DFT results

lanthanum silver oxysulfide (space group No. 129) was studied in Boltzmann equation in r2SCAN, where its mean width of the phonons, as a share of their frequency, at 300 K by the Boltzmann equation in r2SCAN equals 13.03 %.
Within r2SCAN+rVV10, PtAg (space group P-6m2) is found to have a calculated band gap of 0.00 eV.
magnesium indium aluminum telluride (MgInAlTe4) (space group No. 82) was studied in r2SCAN, where its formation energy equals -0.68 eV/atom.
Within r2SCAN, BaMgO2 (space group P3121) is found to have a formation energy of -2.81 eV/atom.
neodymia(0001) (space group No. 164) was studied in r2SCAN+rVV10, where its surface energy equals 1.14 J/m2.
Within linear response in r2SCAN, the Pr-Ni-Zn compound PrNiZn4 (space group No. 187) is found to have an electron-phonon coupling λ of 0.54.
copper magnesium oxide (Cu3MgO4) (space group No. 84) was studied in r2SCAN+U, where its net magnetic moment equals 0.00 μB/atom.
Within r2SCAN+rVV10, samarium iridium antimonide (SmIrSb) (space group No. 62) (remark: 4f moments left out) is found to have a net magnetic moment of 0.00 μB/atom.